Compound  Symmetry  experiment  Functional  Remark  Formation energy per atom [eV atom⁻¹]
KTlAl2F8  Cmmm  -  PET-MAD-S 1.6 (machine-learned potential)  -  -3.47
Cd3BiNAs2  P-6m2, #187  -  LDA  -  0.29
ordered PbS0.5Se0.5  P4/nmm, #129  -  rVV10  -  -0.63
Ga2BAs3  Imm2, #44  -  PBE  -  -0.13
WC-type TaC  -  TaC (Fm-3m): formation enthalpy = -144.63 kJ/mol, or -0.74948 eV/atom (298 K)  PBE  -  -0.24
CoZnTe2  P-4m2, #115  -  revPBE  doubtful: it includes the strain energy of another functional's geometry  -0.12
ScInN2  Pmmm  -  PET-MAD-S 1.6 (machine-learned potential)  -  -1.07
SrMn2As2  P-3m1, #164  -  LAK  doubtful: it includes the strain energy of another functional's geometry  -0.77